MgZnSe2 (space group P-4m2), Na on Mg's site, an ordered alloy / r2SCAN+rVV10 with HSE06 band edges + a polaron self-interaction correction (remark: this method missed its lab check on levels) / ZPL position for electron capture by a center of charge 0 2.20 eV / relaxation energy E_rel (electron capture, initial charge 0) 0.39 eV / mean phonon energy Eph for capture of an electron by the 0 charge state 25 meV / Huang–Rhys factor (lower bound) for electron capture in the 0 charge state 15.3 / classical energy barrier to non-radiative electron capture by the defect in charge state 0 2.13 eV / emission FWHM at 300 K for electron capture in charge state 0 0.35 eV
ordered GeSe0.25S0.75 (space group P-1, #2), point defect Al_{Ge}, ordered compound, not a random alloy, Wyckoff site 2i, 3 × S at d_avg = 2.44 Å / DD-RSH-CAM (remark: a charge may not be stable; this method missed its lab check on levels) / E_ZPL (hole capture, initial charge -1) 0.81 eV / Franck–Condon relaxation energy on hole trapping by the -1 charge state 0.45 eV / average phonon energy for hole capture in charge state -1 19 meV / lower-bound Huang-Rhys factor for capture of a hole by the defect with charge -1 23.9 / classical barrier ΔEb for non-radiative hole capture in the -1 charge state 0.07 eV
ordered Hf0.5Zr0.5O2 (space group P21, #4), point defect Pd_{i}, alloy with ordered site occupancies / DD-RSH-CAM (remark: a lower state may be missing; this method missed its lab check on levels) / ZPL position for electron capture by a center of charge +2 3.66 eV / relaxation energy E_rel (electron capture, initial charge +2) 1.43 eV / mean phonon energy Eph for capture of an electron by the +2 charge state 75 meV / Huang–Rhys factor (lower bound) for electron capture in the +2 charge state 18.9 / classical energy barrier to non-radiative electron capture by the defect in charge state +2 0.87 eV / Eem (radiative e⁻ capture, initial charge +2) 2.23 eV
cubic Sc2O3 (space group Ia-3), Ce on Sc's site, on the 8a site with 6 O neighbours at a mean 2.12 Å / DFT-HSE06 (remark: not checked against measurements) / E_ZPL (hole capture, initial charge 0) 3.34 eV / Franck–Condon relaxation energy on hole trapping by the 0 charge state 1.28 eV / average phonon energy for hole capture in charge state 0 72 meV / lower-bound Huang-Rhys factor for capture of a hole by the defect with charge 0 17.7 / classical barrier ΔEb for non-radiative hole capture in the 0 charge state 0.83 eV / luminescence peak if a centre of charge 0 captures a hole radiatively 2.06 eV
zinc-blende AlP (space group F-43m), interstitial Au / DD-RSH-CAM (remark: a lower state may be missing; a charge may not be stable; this method missed its lab check on levels) / E_ZPL (hole capture, initial charge 0) 2.19 eV / Franck–Condon relaxation energy on hole trapping by the 0 charge state 0.34 eV / average phonon energy for hole capture in charge state 0 30 meV / classical barrier ΔEb for non-radiative hole capture in the 0 charge state 2.49 eV / luminescence peak if a centre of charge 0 captures a hole radiatively 1.85 eV / emission FWHM at 300 K for hole capture in charge state 0 0.33 eV
zinc-blende ZnSe (space group F-43m), interstitial Pd / DD-RSH-CAM (remark: a lower state may be missing; this method missed its lab check on levels) / ZPL position for electron capture by a center of charge +1 1.78 eV / relaxation energy E_rel (electron capture, initial charge +1) 0.45 eV / mean phonon energy Eph for capture of an electron by the +1 charge state 20 meV / classical energy barrier to non-radiative electron capture by the defect in charge state +1 0.99 eV / Eem (radiative e⁻ capture, initial charge +1) 1.33 eV / emission FWHM at 300 K for electron capture in charge state +1 0.37 eV
hexagonal La2O3 (space group P-3m1, #164), point defect Au_{La} / r2SCAN with HSE06 band edges / E_ZPL (hole capture, initial charge -1) 2.73 eV / Franck–Condon relaxation energy on hole trapping by the -1 charge state 1.55 eV / average phonon energy for hole capture in charge state -1 37 meV / lower-bound Huang-Rhys factor for capture of a hole by the defect with charge -1 42.2 / classical barrier ΔEb for non-radiative hole capture in the -1 charge state 0.22 eV / emission FWHM at 300 K for hole capture in charge state -1 0.72 eV
Al7BN8 (space group Cm, #8), point defect Ru_{Al}, ordered-alloy cell, site 4b, N coordination number 4, mean interatomic distance to these N atoms 1.90 Å / r2SCAN with HSE06 band edges / ZPL position for electron capture by a center of charge +1 2.58 eV / relaxation energy E_rel (electron capture, initial charge +1) 0.81 eV / mean phonon energy Eph for capture of an electron by the +1 charge state 79 meV / Huang–Rhys factor (lower bound) for electron capture in the +1 charge state 10.2 / classical energy barrier to non-radiative electron capture by the defect in charge state +1 0.97 eV / emission FWHM at 300 K for electron capture in charge state +1 0.62 eV